[r2SCAN+rVV10 with HSE06 band edges] YF3 (101)/YOF (0001) heterointerface: valence band offset of the film with respect to the substrate = -2.93 eV, conduction band offset of the film with respect to the substrate = 0.72 eV
[r2SCAN+rVV10] I-42d ZnSiAs2(101) on I-42d ZnSnP2(101), fit 2: reversible work per unit area to separate the interface into two free surfaces = 1.91 J/m^2, smallest atom-to-atom distance between the two slabs = 2.27 Å, interface dipole energy = -0.02 eV